Crystal; System; Theory; Remark; Shortest bond from adsorbate I to surface Ir [Å]; Shortest bond from adsorbate Hf to surface Ir [Å]; Shortest bond from adsorbate Hf to surface O [Å]; Largest change in Hf-I bond length on adsorption [Å]
HfI4 on Ir(111) precovered with 0.25 ML O in fcc sites, (2×2) cell; molecular adsorption, coverage 0.98 nm⁻²; r²SCAN+rVV10; "partly dissociated, with a bond stretched by over 18%; at best metastable, as a reacted form is lower in r2SCAN+rVV10; a bond of the surface opens"; 2.72; 2.72; 1.86; 0.617